formula, space group, functional, average electron effective mass [mₑ]
CsVS₃, "P1̄, triclinic", r2SCAN+rVV10, 5.90
Na₂AgNiF₆, "P2₁/c, monoclinic", r2SCAN+U, 2.00
CsZnH₃, "P2₁/c, monoclinic", DFT (r2SCAN), 0.63
C26H24N6O4, P-1, r2SCAN+rVV10, 13.00
Ba₆AuP₃, "P2₁/m, monoclinic", r2SCAN+rVV10, 0.84
La₂MnRhO₆, "C2/m, monoclinic", r2SCAN+U, 1.50
Sr₄OF₆, "P4₂/nmc, tetragonal", DFT (r2SCAN), 0.57
SbAsS₃, "Pnma, orthorhombic", r2SCAN+rVV10, 0.40
C₂H₈Cl₂N₄O₂Zn, "P1̄, triclinic", r2SCAN+rVV10, 0.68
C10H10N4S, P-1, r2SCAN+rVV10, 2.80
Na₄SnS₄, "P4̄2₁c, tetragonal", DFT (r2SCAN), 0.38
(NH₄)₂Ge₇O₁₅, "C2/c, monoclinic", DFT (r2SCAN), 0.43
CaMnSi₂O₆, "C2/c, monoclinic", r2SCAN+U, 0.45
Sr₉As₄S₁₅, "R3m, rhombohedral", r2SCAN+rVV10, 0.99
CaCrTi(PO4)3, R3c, r2SCAN+U, 17.00
Sr₂Ag(PO₄)₂, "C2/m, monoclinic", DFT (r2SCAN), 3.60
In2Nb3Cl9, C2/m, DFT (r2SCAN), 16.00
ZnAuF₅, "P1̄, triclinic", DFT (r2SCAN), 3.20
Tl₃ScPu₂Se₆, "C2/m, monoclinic", r2SCAN+rVV10, 49.00
CuZn2(AsO4)2, P-1, DFT (r2SCAN), 18.00
PbTeF6, P21/c, DFT (r2SCAN), 2.20
LiGaH₃, "P2₁/c, monoclinic", DFT (r2SCAN), 0.73
Tutton salt K₂Zn(SeO₄)₂·6H₂O, -, DFT (r2SCAN), 0.61
KInSiSe₂S, "C2/m, monoclinic", r2SCAN+rVV10, 1.10